formula  symmetry  theory  formation enthalpy [eV atom⁻¹]
ordered AlP$_{0.5}$As$_{0.5}$  #115  PET-OMAD-S (machine-learned potential)  -0.49